Calculated properties

Al1 Ga1 N2 (P3m1), uniaxial [11-20] strain of +2.4% by r2SCAN -> hole mass (harmonic mean over directions) 0.623 m_e, energy relative to the unstrained cell 5.792 meV/atom, uniaxial stress, positive in tension 7.121 GPa
Br6 In2 Nb1 (C2/m) by MACE-MPA-0 (machine-learned potential) (remark: without LO-TO splitting) -> highest zone-center phonon frequency 196 cm⁻¹
Al5 As4 In1 N2 (P3m1) by r2SCAN -> volume 19.2 Å³ per atom
Fe1 Ru1 Ta4 V2 (P4/mmm) by SevenNet-0 (machine-learned potential) -> formation energy -0.23 eV per atom
C2 Ge2 Ta1 Ti3 (Pmm2) by WC -> reflectance at 589 nm 47.59 %, refractive index at 589 nm 3.685, extinction coefficient at 589 nm 2.485, refractive index at 193 nm 1.454, extinction coefficient at 193 nm 2.459
Nb1 S3 Se3 Ti1 Zr1 (R3) by r2SCAN+D3(BJ) -> formation energy -1.39 eV per atom
In2 Pd6 Sb1 Sn1 (P-6m2) by r2SCAN -> formation energy -0.43 eV per atom
La1 Mg1 N1 O1 (Pca21) by SevenNet-0 (machine-learned potential) -> bulk modulus 79 GPa
Ir5Zn3 (Cmmm) by PBEsol (remark: doubtful) -> density 17.33 g/cm³
Ga3 Pd1 Sr2 (Fmmm) by BEEF-vdW -> formation energy -0.56 eV per atom
Mg7 S6 Se2 Sn1 (P3m1) by HSE06 -> formation energy -1.31 eV per atom
CdS (cadmium monosulfide) (R3m), uniaxial [1-100] strain of +3% by HSE06 -> computed smallest direct gap 2.119 eV, energy relative to the unstrained cell 3.429 meV/atom, uniaxial stress, positive in tension 1.637 GPa [measured: unstrained CdS (P63mc): band gap 2.4 eV (bulk)]
In1 Sb2 Sn1 (P4/mmm), under biaxial strain of -2% in the (001) plane by r2SCAN+D3(BJ) -> computed band gap 0.00 eV
Al5Ga3N8 (C222) by HSE06 -> computed band gap 3.77 eV
Ag1 Cl3 K1 (C2/c) by HSE06 -> computed band gap 0.00 eV
Al4 Sb2 Se1 Sn1 (I-42m) by SCAN+rVV10 -> computed smallest direct gap 1.180 eV
Co1 Se5 Ta1 (Cmcm), uniaxial [100] strain of +0.75% by r2SCAN+rVV10 -> lattice constant a 3.410 Å, lattice constant b 12.24 Å, lattice constant c 13.99 Å, density 7.218 g/cm³, mean distance to the nearest neighbour 2.420 Å, shortest distance from Se to its first shell of neighbours 2.345 Å
Ta5Rh (Cmmm), +3% uniaxial strain along [100] by HSE06 -> density of states within about 0.2 eV of the Fermi level 0.562 states/eV per atom, energy relative to the unstrained cell 7.495 meV/atom, uniaxial stress, positive in tension 4.362 GPa
BrI (Cmcm), started as Cmcm by PET-OMAD-S (machine-learned potential) (remark: doubtful: it includes the strain energy of another functional's geometry) -> formation energy -0.24 eV per atom [measured: BrI (orthorhombic, Cmc21): formation enthalpy -10 kJ/mol]
B1 columbium carbide by PBEsol -> bulk modulus 322 GPa [measured: bulk modulus 320 GPa (298 K, isothermal)]
stannite Cu2ZnGeSe4 (I-42m), +2% biaxial strain in the (100) plane, other dimensions held by SevenNet-0+D3(BJ) (machine-learned potential) -> energy relative to the unstrained cell 7.216 meV/atom, mean in-plane stress, positive in tension 2.545 GPa
Fe1 O6 Sr2 Zn1 (Fm-3m), 6 GPa by HSE06 -> net magnetic moment 0.40 μB per atom
Ge2 N2 O1 (Imm2), biaxially strained by +2% in the (100) plane, cell otherwise fixed by PBEsol -> static dielectric constant 8.0
MnFeCo6 (Pmmm) by HSE06 -> net magnetic moment 2.19 μB per atom
CS2 (carbon bisulfide) (Pbcn), 6 GPa by r2SCAN+D3(BJ) -> lattice constant a 5.287 Å, lattice constant b 6.782 Å, lattice constant c 6.310 Å, density 2.235 g/cm³, mean distance to the nearest neighbour 1.545 Å [measured: CS2 (Cmce) at ambient pressure: density 1.554 g/cm³]
F6 Fe1 Ge2 (P-1), under biaxial strain of -3% in the (001) plane by LDA+U -> largest spin moment on one atom 3.636 μB
Rb4HfSe4 (I-42m) by HSE06 -> computed smallest direct gap 3.107 eV
Ag1 Co1 Ni1 Sb4 (C2/m), under biaxial strain of -1% in the (010) plane by PET-OMat-S (machine-learned potential) -> volume 20.8 Å³ per atom
Ag2 Co1 Cu1 In2 (P3m1) by optB86b-vdW -> net magnetic moment 0.17 μB per atom
Ag2CdGeSe3Te (Cm), +0.5% uniaxial strain along [100] by HSE06 -> computed band gap 0.74 eV
As2 Ba1 Hf1 O8 (P-3m1) by CHGNet 0.3.0 (machine-learned potential) (remark: without LO-TO splitting) -> highest zone-center phonon frequency 964 cm⁻¹
B1 Cu1 Ti1 (P-3m1), biaxially strained by +3% in the (0001) plane, cell otherwise fixed by MS-PBEl (remark: doubtful: the average over energy may be far from the value at the Fermi level itself, and can even change the other way) -> density of states within about 0.2 eV of the Fermi level 0.434 states/eV per atom